{"formula": "Co₂GeSi", "sg": "P2₁", "xc": "SevenNet-0 (machine-learned potential)", "G_Hill [GPa]": 66.55, "Hill-averaged Young's modulus [GPa]": 177.2, "polycrystalline Poisson's ratio ν (Hill average)": 0.332, "aggregate compressional wave velocity VP [km s⁻¹]": 5.827, "vt (polycrystal) [km s⁻¹]": 2.924, "Debye temperature (elastic) [K]": 430.6}
{"formula": "Fe₈MnPdPt₂", "sg": "Amm2", "xc": "MACE-MPA-0 (machine-learned potential)", "remark": "not the ground state", "G_Hill [GPa]": 49.86, "Hill-averaged Young's modulus [GPa]": 134.8, "polycrystalline Poisson's ratio ν (Hill average)": 0.351, "aggregate compressional wave velocity VP [km s⁻¹]": 4.547, "vt (polycrystal) [km s⁻¹]": 2.176, "Debye temperature (elastic) [K]": 308.9}
{"formula": "CoK₅O₂Se", "sg": "P4/mmm", "xc": "r2SCAN", "G_Hill [GPa]": 13.26, "Hill-averaged Young's modulus [GPa]": 34.16, "elastic constant C11 [GPa]": 50.33, "elastic constant C12 [GPa]": 8.31, "elastic constant C13 [GPa]": 15.77, "elastic constant C33 [GPa]": 65.36}
{"formula": "In₂O₅SeSr₃", "sg": "P4/mmm", "xc": "PBEsol", "G_Hill [GPa]": 26.34, "Hill-averaged Young's modulus [GPa]": 71.59, "elastic constant C11 [GPa]": 150.2, "elastic constant C12 [GPa]": 113.9, "elastic constant C13 [GPa]": 49.09}
{"formula": "BaTaP2", "sg": "R-3m", "xc": "PET-OMat-S (machine-learned potential)", "G_Hill [GPa]": 50.86, "Hill-averaged Young's modulus [GPa]": 126.9, "elastic constant C11 [GPa]": 140.9, "elastic constant C12 [GPa]": 35.99, "elastic constant C13 [GPa]": 63.28, "elastic constant C33 [GPa]": 153.6}
{"formula": "Sc4GeTe3", "sg": "Cmmm", "case": "Immm order with 42% unlike pairs", "xc": "MACE-MPA-0 (machine-learned potential)", "G_Hill [GPa]": 38.63, "Hill-averaged Young's modulus [GPa]": 95.68, "maximum zone-centre vibrational frequency of the computational cell [1/cm]": 220.1, "total energy with respect to the Cmmm-ordered phase [meV/atom]": 0.000, "polycrystalline Poisson's ratio ν (Hill average)": 0.239, "aggregate compressional wave velocity VP [km s⁻¹]": 4.593}
{"formula": "LiNi₅", "sg": "P6̄2m", "xc": "MACE-MPA-0 (machine-learned potential)", "G_Hill [GPa]": 64.12, "Hill-averaged Young's modulus [GPa]": 167.4, "elastic constant C11 [GPa]": 241.2, "elastic constant C12 [GPa]": 116.7, "elastic constant C13 [GPa]": 73.79, "elastic constant C33 [GPa]": 280.8}
{"formula": "Cd2ZnSe3", "sg": "P3m1", "xc": "r2SCAN", "G_Hill [GPa]": 18.19, "Hill-averaged Young's modulus [GPa]": 49.18, "elastic constant C11 [GPa]": 82.03, "elastic constant C12 [GPa]": 40.70, "elastic constant C13 [GPa]": 38.54}
{"formula": "Al₃CuNiPtZr₃", "sg": "P6̄", "xc": "EAM (force field)", "G_Hill [GPa]": 19.67, "Hill-averaged Young's modulus [GPa]": 55.76, "elastic constant C11 [GPa]": 128.0, "elastic constant C12 [GPa]": 94.19, "elastic constant C13 [GPa]": 119.3, "elastic constant C33 [GPa]": 142.3}
{"formula": "LuCuO2", "sg": "R-3m", "xc": "PBEsol", "G_Hill [GPa]": 37.00, "Hill-averaged Young's modulus [GPa]": 101.6, "elastic constant C11 [GPa]": 195.3, "elastic constant C12 [GPa]": 67.24, "elastic constant C13 [GPa]": 102.3}
{"formula": "CdHg₃S₄", "sg": "Amm2", "xc": "Stillinger-Weber (force field)", "G_Hill [GPa]": 28.12, "Hill-averaged Young's modulus [GPa]": 73.96, "polycrystalline Poisson's ratio ν (Hill average)": 0.315, "aggregate compressional wave velocity VP [km s⁻¹]": 3.862, "vt (polycrystal) [km s⁻¹]": 2.007, "Debye temperature (elastic) [K]": 228.6}
{"formula": "Al₆Co₅Ru", "sg": "Cmmm", "xc": "PET-OMat-S (machine-learned potential)", "G_Hill [GPa]": 114.4, "Hill-averaged Young's modulus [GPa]": 283.5, "polycrystalline Poisson's ratio ν (Hill average)": 0.239, "aggregate compressional wave velocity VP [km s⁻¹]": 7.186, "vt (polycrystal) [km s⁻¹]": 4.210, "Debye temperature (elastic) [K]": 607.8}
{"formula": "Hf₂RuTi", "sg": "P4/mmm", "xc": "MACE-MPA-0 (machine-learned potential)", "G_Hill [GPa]": 53.43, "Hill-averaged Young's modulus [GPa]": 142.6, "elastic constant C11 [GPa]": 232.1, "elastic constant C12 [GPa]": 84.60, "elastic constant C13 [GPa]": 106.6, "elastic constant C33 [GPa]": 228.7}
{"formula": "FeMnPd₂", "sg": "I4/mmm", "case": "lattice fixed to that of TiFePd₂", "xc": "SevenNet-l3i5 (machine-learned potential)", "G_Hill [GPa]": 38.58, "Hill-averaged Young's modulus [GPa]": 104.3, "elastic constant C11 [GPa]": 127.5, "elastic constant C12 [GPa]": 112.8, "elastic constant C13 [GPa]": 80.85, "elastic constant C33 [GPa]": 282.3}
{"formula": "NaO₉Rb₂Ta₃", "sg": "P3̄m1", "xc": "PBEsol", "G_Hill [GPa]": 125.8, "Hill-averaged Young's modulus [GPa]": 312.7, "elastic constant C11 [GPa]": 364.9, "elastic constant C12 [GPa]": 109.2, "elastic constant C13 [GPa]": 135.5}
{"formula": "BaHfPd₂Sb₂", "sg": "P3̄m1", "xc": "MACE-MPA-0 (machine-learned potential)", "G_Hill [GPa]": 27.43, "Hill-averaged Young's modulus [GPa]": 71.55, "elastic constant C11 [GPa]": 126.3, "elastic constant C12 [GPa]": 48.62, "elastic constant C13 [GPa]": 35.60, "elastic constant C33 [GPa]": 76.96}